First-principles data

MgZnBeS₃ [P2₁] was studied in r2SCAN+rVV10, where its formation energy equals -1.26 eV per atom.
Within r2SCAN+rVV10, SnSF₂ [P3₁21] is found to have a computed least direct gap of 0.87 eV.
NiCuSi2 [I-4m2] was studied in r2SCAN, where its volume equals 12.6 Å³ per atom.
orthorhombic CoTe₂ was studied in r2SCAN+D4, where its net magnetic moment equals 0.33 μB per atom.